Crystal	Case	Method	Remark	Result
amorphous SiO2 film surface with an areal OH density of 4.1/nm²	reaction O-H* + Ru(tmm)(CO)3 → O-Ru(CO)3(tmm·H)* (Ru(tmm)(CO)3 = tricarbonyl(trimethylenemethane)ruthenium) at a full inhibitor layer of HCOOH (bound by HCOOH + OH* → CHO2* + H2O; 4.1 per nm²), less one molecule per cell,, in-plane cell area 1.45 nm²	r2SCAN+rVV10	not checked against measurements; one patch of a glass that a learned potential made; the slab has a lower form	transition-state energy (relative to the separated reactants) 0.72 eV; activation barrier (from the adsorbed state) 1.32 eV; shift of the transition-state energy by the inhibitor (inhibited less uninhibited surface, each at its best site) 0.55 eV; reaction energy (from the separated reactants to the adsorbed products) -0.19 eV
clean W(110)	reaction MoO2Cl2 → MoO2Cl* + Cl* at a full inhibitor layer of acetylacetone (enol) (bound by Hacac → C5H7O2* + ½ H2; 2.7 per nm²), in-plane cell area 1.48 nm²	optB88-vdW//r2SCAN+rVV10	not checked against measurements; the top may be a constrained point on the way into the layer	transition-state energy (relative to the separated reactants) 0.18 eV
clean Ru(0001)	reaction Ru(chd)(CO)3 → C9H7O3Ru* + H* (by C-H scission; Ru(chd)(CO)3 = tricarbonyl(1,3-cyclohexadiene)ruthenium) at a full inhibitor layer of acetylacetone (enol) (bound by Hacac → C5H7O2* + ½ H2; 2.5 per nm²), less one molecule per cell,, in-plane cell area 1.57 nm²	rev-vdW-DF2//r2SCAN+rVV10	not checked against measurements	transition-state energy (relative to the separated reactants) -1.41 eV; activation barrier (from the adsorbed state) 1.19 eV; shift of the transition-state energy by the inhibitor (inhibited less uninhibited surface, each at its best site) 0.99 eV; reaction energy (from the separated reactants to the adsorbed products) -2.10 eV
amorphous HfO2 film surface with an areal OH density of 6.7/nm²	reaction O-H* + HfCp(NMe2)3 → O-Hf(C5H5)(NMe2)2* + HNMe2 (HfCp(NMe2)3 = (cyclopentadienyl)tris(dimethylamido)hafnium) at a full inhibitor layer of butyl(dimethylamino)dimethylsilane (bound by SiMe2(nBu)(NMe2) + H* → SiC6H15* + C2H7N; 2.5 per nm²), in-plane cell area 1.19 nm²	r2SCAN+rVV10	not checked against measurements; from a constrained structure, not a true saddle; one patch of a glass that a learned potential made	transition-state energy (relative to the separated reactants) 5.61 eV; activation barrier (from the adsorbed state) 6.36 eV; shift of the transition-state energy by the inhibitor (inhibited less uninhibited surface, each at its best site) 7.34 eV
a-Si3N4 surface bearing 4.3 NH2 groups and 4.3 NH groups per nm²	reaction [C5H7O2]* + Ru(EtCp)2 → EtCp* + [C5H7O2]Ru(EtCp) (Ru(EtCp)2 = bis(ethylcyclopentadienyl)ruthenium) at a full inhibitor layer of acetylacetone (enol) (bound by Hacac + NH2* → C5H7O2* + NH3; 3.4 per nm²), less one molecule per cell,, in-plane cell area 1.16 nm²	ωB97M-V//r2SCAN+rVV10	not checked against measurements; from a constrained structure, not a true saddle; its edge-sharing tetrahedra may be unusually reactive; one patch of a glass that a learned potential made; the slab has a lower form	transition-state energy (relative to the separated reactants) 5.84 eV; activation barrier (from the adsorbed state) 6.78 eV
amorphous TiO2 film surface with an areal OH density of 4.1/nm²	reaction O-H* + MoO2Cl2 → O-MoO2Cl* + HCl at a full inhibitor layer of 3-hexyne (bound by hexyne + H* → C6H11*; 2.7 per nm²), in-plane cell area 1.46 nm²	optB88-vdW//r2SCAN+rVV10	not checked against measurements; an unconfirmed saddle; one patch of a glass that a learned potential made	transition-state energy (relative to the separated reactants) -0.56 eV; activation barrier (from the adsorbed state) 0.13 eV; shift of the transition-state energy by the inhibitor (inhibited less uninhibited surface, each at its best site) 0.22 eV
clean Cu(111)	reaction Hf(NMe2)4 → Hf(NMe2)3* + NMe2* (Hf(NMe2)4 = tetrakis(dimethylamido)hafnium) at a full inhibitor layer of butylphosphonic acid (bound by BuPO3H2 → PC4H10O3* + ½ H2; 5.4 per nm²), in-plane cell area 1.48 nm²	r2SCAN+rVV10	not checked against measurements; a surface atom is drawn up, over an unknown barrier; from a constrained structure, not a true saddle; its electronic state is in doubt	transition-state energy (relative to the separated reactants) 3.63 eV; activation barrier (from the adsorbed state) 4.17 eV
Co native oxide surface model: wurtzite CoO(0001), 5.7 OH/nm², all bridging	reaction [C2H3O2]* + Hf(NMe2)4 → NMe2* + [C2H3O2]Hf(NMe2)3* (Hf(NMe2)4 = tetrakis(dimethylamido)hafnium) at a full inhibitor layer of acetic acid (bound by AcOH + OH* → C2H3O2* + H2O; 5.7 per nm²), less one molecule per cell,, in-plane cell area 1.40 nm²	rev-vdW-DF2//r2SCAN+rVV10	not checked against measurements; other bonds change too; the top may be a constrained point on the way into the layer; this method nearly closes the oxide's gap	transition-state energy (relative to the separated reactants) 1.91 eV
TiN(111) terminated by a full O overlayer where the next N plane would sit, with one H per three O	reaction O-H* + HfCl4 → O-HfCl3* + HCl at a full inhibitor layer of trimethoxy(propyl)silane (bound by Si(nPr)(OMe)3 + H* → SiC5H13O2* + CH4O; 1.8 per nm²), in-plane cell area 1.62 nm²	r2SCAN+rVV10	not checked against measurements; an unconfirmed saddle	transition-state energy (relative to the separated reactants) 0.04 eV; activation barrier (from the adsorbed state) 0.66 eV; shift of the transition-state energy by the inhibitor (inhibited less uninhibited surface, each at its best site) 1.13 eV
amorphous Al2O3 film surface with an areal OH density of 7.2/nm²	reaction O-[C6H15Si]* + MoCl5 → O-MoCl4* + [C6H15Si]Cl at a full inhibitor layer of butyl(dimethylamino)dimethylsilane (bound by SiMe2(nBu)(NMe2) + H* → SiC6H15* + C2H7N; 2.7 per nm²), less one molecule per cell,, in-plane cell area 1.11 nm²	HSE06-D3(BJ)//r2SCAN+rVV10	not checked against measurements; from a constrained structure, not a true saddle; one patch of a glass that a learned potential made; the reference layer relaxed to a lower form; the slab has a lower form; the true top may be higher	transition-state energy (relative to the separated reactants) 0.27 eV; activation barrier (from the adsorbed state) 1.58 eV
bare Mo(110)	reaction [C4H9S]* + GaMe3 → Me* + [C4H9S]GaMe2 (GaMe3 = trimethylgallium) at a full inhibitor layer of butanethiol (bound by BuSH → C4H9S* + ½ H2; 5.9 per nm²), 1.54 nm² cell	r2SCAN+rVV10	not checked against measurements; a higher saddle may lie on the way; from a constrained structure, not a true saddle	transition-state energy (relative to the separated reactants) 2.15 eV; activation barrier (from the adsorbed state) 2.56 eV
amorphous Ta2O5 film surface with an areal OH density of 4.7/nm²	reaction O-H* + Ru(EtCp)2 → O-Ru(EtCp)* + EtCpH (Ru(EtCp)2 = bis(ethylcyclopentadienyl)ruthenium) at a full inhibitor layer of trimethoxy(propyl)silane (bound by Si(nPr)(OMe)3 + H* → SiC5H13O2* + CH4O; 1.6 per nm²), less one molecule per cell,, in-plane cell area 1.27 nm²	r2SCAN+rVV10	not checked against measurements; from a constrained structure, not a true saddle; one patch of a glass that a learned potential made; the slab has a lower form	transition-state energy (relative to the separated reactants) -0.20 eV; activation barrier (from the adsorbed state) 0.97 eV; shift of the transition-state energy by the inhibitor (inhibited less uninhibited surface, each at its best site) -0.33 eV
amorphous MoO3 with an OH density of 4.1 nm⁻², as a model of native Mo oxide	reaction Hf(NMe2)4 → Hf(NMe2)3* + NMe2* (Hf(NMe2)4 = tetrakis(dimethylamido)hafnium) at a full inhibitor layer of butanethiol (bound by BuSH + OH* → C4H9S* + H2O; 4.1 per nm²), less one molecule per cell,, in-plane cell area 1.46 nm²	HSE06-D3(BJ)//r2SCAN+rVV10	not checked against measurements; from a constrained structure, not a true saddle; one patch of a glass that a learned potential made	transition-state energy (relative to the separated reactants) -0.61 eV; activation barrier (from the adsorbed state) 0.16 eV; shift of the transition-state energy by the inhibitor (inhibited less uninhibited surface, each at its best site) 0.20 eV
hydrogenated amorphous silicon carbide (SiC:H) with 42% H (modelled as Si40C44H60)	reaction Si-CH3 + HCl → Si-Cl + CH4 of one molecule with one Si-CH3 bond, at one 1.89 Å bond picked as typical, with the attacked Si bonded to 3 C and 1 Si, and the leaving C to 3 H and 1 Si at angles of 107°, 107° and 119° to the bond	PBE0-D3(BJ) on r2SCAN+rVV10 geometries	barely checked against measurements; the glass is a bond-switching model; probably about 0.2 eV too low, to judge by coupled cluster on molecules; the highest of 2 saddles	transition-state energy (relative to the free gas and the empty glass) 1.45 eV; activation barrier (from the molecule's lowest state beside the bond) 1.98 eV
amorphous WO3 with 4.1 OH/nm² (model of the native oxide on W)	reaction [C2H5O]* + MoO2Cl2 → Cl* + [C2H5O]MoO2Cl at a full inhibitor layer of ethanol (bound by EtOH + OH* → C2H5O* + H2O; 3.4 per nm²), less one molecule per cell,, in-plane cell area 1.46 nm²	rev-vdW-DF2//r2SCAN+rVV10	not checked against measurements; from a constrained structure, not a true saddle; one patch of a glass that a learned potential made; the true top may be higher	transition-state energy (relative to the separated reactants) 0.49 eV; activation barrier (from the adsorbed state) 1.05 eV
amorphous SiCN:H with a hydrogen content of 39 at.% (simulation cell Si36N22C28H54)	reaction Si-H + HF → Si-F + H2 of one molecule with one Si-H bond, Si–H 1.5 Å, one bond taken as typical, target Si bearing 1 H, 1 N and 2 C, outgoing H linked to 1 Si	r2SCAN on r2SCAN+rVV10 geometries	barely checked against measurements; the glass is a bond-switching model; probably about 0.2 eV too low, to judge by coupled cluster on molecules	transition-state energy (relative to the free gas and the empty glass) 1.21 eV; activation barrier (from the molecule's lowest state beside the bond) 1.44 eV
Si28B6P4O75 model of BPSG with three B and two P for every 14 Si	reaction P-O + HF → P-F + H-O of one molecule with one P-O bond, site-averaged over 3 representative bonds	rev-vdW-DF2 on r2SCAN+rVV10 geometries	barely checked against measurements; the glass is a bond-switching model; probably about 0.2 eV too low, to judge by coupled cluster on molecules; the H passes by way of another atom; at some sites a higher saddle may lie on the way	transition-state energy (relative to the free gas and the empty glass) 0.92 eV; activation barrier (from the molecule's lowest state beside the bond) 1.40 eV
amorphous SiCN:H with a hydrogen content of 21 at.% (simulation cell Si46N32C26H28)	reaction Si-N + NH3 → Si-NH2 + H-N of one molecule with one Si-N bond, cleavage of one typical 1.81 Å bond between the attacked Si (bonded to 3 N, 1 C) and N (bonded to 3 Si, at 113° and 121° to the cleaved bond)	r2SCAN+rVV10	barely checked against measurements; the glass is a bond-switching model; other bonds change too; this glass's gap and easiest reactions may be those of defects; probably about 0.2 eV too low, to judge by coupled cluster on molecules; the search may have missed a lower form	transition-state energy (relative to the free gas and the empty glass) 2.43 eV; activation barrier (from the molecule's lowest state beside the bond) 2.19 eV
a-BN with sp² hybridization	reaction B-N + HF → B-F + H-N of one molecule with one B-N bond, for one representative 1.46 Å B–N bond, attacked B coordinated by 3 N, leaving N by 3 B, at 121° and 129° to the breaking bond	PBE0-D3(BJ) on r2SCAN+rVV10 geometries	barely checked against measurements; the glass is a bond-switching model; probably about 0.2 eV too low, to judge by coupled cluster on molecules	transition-state energy (relative to the free gas and the empty glass) 0.74 eV; activation barrier (from the molecule's lowest state beside the bond) 1.16 eV
amorphous-phase MgSiO3	reaction Si-O + NH3 → Si-NH2 + H-O of one molecule with one Si-O bond, lowest value found among bonds of this type	r2SCAN+rVV10	barely checked against measurements; a learned potential made the glass; probably about 0.2 eV too low, to judge by coupled cluster on molecules; the search is unsure in glasses with a metal; the attacked bond doesn't fully break; a higher saddle may lie on the way	transition-state energy (relative to the free gas and the empty glass) 0.26 eV
low-k organosilicate glass (SiCOH) with a 2:3 CH3:Si ratio (Si27C18O45H54 supercell)	reaction Si-CH3 + H2S → Si-SH + CH4 of one molecule with one Si-CH3 bond, a single typical 1.84 Å bond between the attacked Si (bound to 3 O, 1 C) and the leaving C (bound to 3 H, 1 Si, angles to the bond 111°, 111°, 111°)	rev-vdW-DF2 on r2SCAN+rVV10 geometries	barely checked against measurements; the glass is a bond-switching model; probably about 0.2 eV too low, to judge by coupled cluster on molecules	transition-state energy (relative to the free gas and the empty glass) 2.28 eV; activation barrier (from the molecule's lowest state beside the bond) 2.31 eV
H-free amorphous silicon oxycarbide with 9 at.% C (Si42C10O64 model)	reaction Si-C + H2 → Si-H + H-C of one molecule with one Si-C bond, at a representative 1.92 Å Si–C bond, with the attacked Si coordinated by 2 O and 2 C, and the leaving C by 4 Si at 100°, 110° and 113° to that bond	r2SCAN+rVV10	barely checked against measurements; the glass is a bond-switching model; other bonds change too; probably about 0.2 eV too low, to judge by coupled cluster on molecules	transition-state energy (relative to the free gas and the empty glass) 3.03 eV; activation barrier (from the molecule's lowest state beside the bond) 1.57 eV